Computed values

Sc2Se2Te(100) surface (Immm), slab thickness = 3.9 Å by DFT (r2SCAN) → γ_surf 0.6 J/m^2
Hf4C2SiGe(11-20) surface (P-6m2), slab thickness = 4.9 Å by DFT (r2SCAN) → γ_surf 2.3 J/m^2